DFT-r2SCAN gives the (100) face of AgVF6 (C2/m, No. 12) (7.8 Å thin film) an electron affinity of 6.68 eV. DFT-PBEsol predicts that the (100) face of Cs2PbCl2Br2 (I4/mmm, No. 139) (8.4 Å thin film) has an electron affinity of 2.59 eV. r2SCAN+D3(BJ) gives an atomically thin sheet of Sb4S3Te3 (P2/m, No. 10) (1-layer) an electron affinity of 4.89 eV. HSE06+D3 gives a sheet of VOF2 (Imm2) (3 layers) an electron affinity of 5.35 eV. vdW-DF-C09 gives the (100) surface of LaCuO3 (Pbcm) (8.0 Å film) an electron affinity of 4.37 eV. sX-LDA predicts that the (100) face of Mg2Si (dimagnesium silicide) (P4/nmm, No. 129) (4.1 Å thin film) (remark: doubtful) has an electron affinity of 3.21 eV. DFT (LDA) predicts that the (100) face of Cs3Rb2I5 (C2/m, No. 12) (15.3 Å thin film) has an electron affinity of 2.24 eV. MS-B86bl gives an atomically thin sheet of SiS (silicon(II) sulfide) (Cmc21, No. 36) (4 layers thick) (remark: doubtful: the cells may differ in a second way, such as a distortion that only some of them made, so their differences needn't come from the stated change) an electron affinity of 4.42 eV.